Calculated properties

Formula; Symmetry; Case; Functional; Remark; Result
ordered LuAl0.75Ga0.25C; Cm, monoclinic; -; PET-MAD-S 1.6 (machine-learned potential); -; ΔEf -0.57 eV/atom
TiCu2Al; Fm-3m, cubic; platinum on the copper site, 1 in 16; r2SCAN-L; doubtful: it includes the strain energy of another functional's geometry; substitution energy E_sub -1.53 eV
Sc3GeN (100) surface; P4/mbm, tetragonal; 12.2 Å film; DFT (PBEsol); -; mean density of states in a window of roughly ±0.2 eV centred on EF 0.961 states/eV per atom
BaSr2S3; P-3m1, trigonal; neutral strontium monovacancy, 24-atom cell, from the pure elements; PET-OMat-S (machine-learned potential); -; formation energy E_f 7.13 eV